orthorhombic LaCuO3 (lanthanum copper oxide) [#40] by r²SCAN -> vibrational free energy (50 K) 61 meV/atom, vibrational free energy (100 K) 59 meV/atom, vibrational free energy (200 K) 50 meV/atom, vibrational free energy (298 K) 32 meV/atom, vibrational free energy (600 K) -60 meV/atom, vibrational free energy (1000 K) -237 meV/atom
orthorhombic CaRh2O4 (calcium rhodium oxide) [#62] by r²SCAN -> vibrational free energy (50 K) 70 meV/atom, vibrational free energy (100 K) 69 meV/atom, vibrational free energy (200 K) 62 meV/atom, vibrational free energy (298 K) 49 meV/atom, vibrational free energy (600 K) -29 meV/atom, vibrational free energy (1000 K) -186 meV/atom
β-gallium oxide hydroxide by r²SCAN -> vibrational free energy (50 K) 134 meV/atom, vibrational free energy (100 K) 133 meV/atom, vibrational free energy (200 K) 128 meV/atom, vibrational free energy (298 K) 118 meV/atom, vibrational free energy (600 K) 59 meV/atom, vibrational free energy (1000 K) -66 meV/atom
Y3ScO6 [R-3] by r²SCAN -> vibrational free energy (50 K) 62 meV/atom, vibrational free energy (100 K) 61 meV/atom, vibrational free energy (200 K) 53 meV/atom, vibrational free energy (298 K) 37 meV/atom, vibrational free energy (600 K) -48 meV/atom, vibrational free energy (1000 K) -217 meV/atom
hexagonal Cs3B6H12Se4Br [#186] by r²SCAN -> vibrational free energy (50 K) 147 meV/atom, vibrational free energy (100 K) 143 meV/atom, vibrational free energy (200 K) 131 meV/atom, vibrational free energy (298 K) 113 meV/atom, vibrational free energy (600 K) 31 meV/atom, vibrational free energy (1000 K) -121 meV/atom
orthorhombic SiSeS [#46] by r2SCAN+rVV10 -> vibrational free energy (50 K) 47 meV/atom, vibrational free energy (100 K) 43 meV/atom, vibrational free energy (200 K) 25 meV/atom, vibrational free energy (298 K) -1 meV/atom, vibrational free energy (600 K) -122 meV/atom, vibrational free energy (1000 K) -339 meV/atom
ferruccite (NaBF4) [Cmcm] by r²SCAN -> vibrational free energy (50 K) 77 meV/atom, vibrational free energy (100 K) 74 meV/atom, vibrational free energy (200 K) 61 meV/atom, vibrational free energy (298 K) 41 meV/atom, vibrational free energy (600 K) -55 meV/atom, vibrational free energy (1000 K) -236 meV/atom
hexagonal La5Sn3 intermetallic [#193] by r²SCAN -> vibrational free energy (50 K) 14 meV/atom, vibrational free energy (100 K) 5 meV/atom, vibrational free energy (200 K) -28 meV/atom, vibrational free energy (298 K) -73 meV/atom, vibrational free energy (600 K) -256 meV/atom, vibrational free energy (1000 K) -559 meV/atom
tetragonal Ta3W intermetallic [#123] by r²SCAN -> vibrational free energy (50 K) 24 meV/atom, vibrational free energy (100 K) 19 meV/atom, vibrational free energy (200 K) -3 meV/atom, vibrational free energy (298 K) -37 meV/atom, vibrational free energy (600 K) -186 meV/atom, vibrational free energy (1000 K) -442 meV/atom
monoclinic KLa2TaO6 (potassium lanthanum tantalum oxide) [#12] by r²SCAN -> vibrational free energy (50 K) 56 meV/atom, vibrational free energy (100 K) 54 meV/atom, vibrational free energy (200 K) 41 meV/atom, vibrational free energy (298 K) 21 meV/atom, vibrational free energy (600 K) -80 meV/atom, vibrational free energy (1000 K) -270 meV/atom
alpha-RbN3 [I4/mcm] by r²SCAN -> vibrational free energy (50 K) 87 meV/atom, vibrational free energy (100 K) 83 meV/atom, vibrational free energy (200 K) 64 meV/atom, vibrational free energy (298 K) 38 meV/atom, vibrational free energy (600 K) -78 meV/atom, vibrational free energy (1000 K) -283 meV/atom
hexagonal molybdenum dinitride [#187] by r²SCAN -> vibrational free energy (50 K) 101 meV/atom, vibrational free energy (100 K) 101 meV/atom, vibrational free energy (200 K) 97 meV/atom, vibrational free energy (298 K) 89 meV/atom, vibrational free energy (600 K) 36 meV/atom, vibrational free energy (1000 K) -86 meV/atom
monoclinic Ta3SBr7 [#8] by r2SCAN+rVV10 -> vibrational free energy (50 K) 29 meV/atom, vibrational free energy (100 K) 25 meV/atom, vibrational free energy (200 K) 4 meV/atom, vibrational free energy (298 K) -28 meV/atom, vibrational free energy (600 K) -169 meV/atom, vibrational free energy (1000 K) -415 meV/atom
orthorhombic La2CuTiS5 (lanthanum copper titanium sulfide) [#36] by r²SCAN -> vibrational free energy (50 K) 36 meV/atom, vibrational free energy (100 K) 33 meV/atom, vibrational free energy (200 K) 16 meV/atom, vibrational free energy (298 K) -11 meV/atom, vibrational free energy (600 K) -135 meV/atom, vibrational free energy (1000 K) -359 meV/atom
monoclinic Sn3Se2S2 [#12] by r2SCAN+rVV10 -> vibrational free energy (50 K) 24 meV/atom, vibrational free energy (100 K) 18 meV/atom, vibrational free energy (200 K) -7 meV/atom, vibrational free energy (298 K) -43 meV/atom, vibrational free energy (600 K) -199 meV/atom, vibrational free energy (1000 K) -464 meV/atom
PbBAsO5 [P31] by r²SCAN -> vibrational free energy (50 K) 83 meV/atom, vibrational free energy (100 K) 81 meV/atom, vibrational free energy (200 K) 69 meV/atom, vibrational free energy (298 K) 52 meV/atom, vibrational free energy (600 K) -35 meV/atom, vibrational free energy (1000 K) -203 meV/atom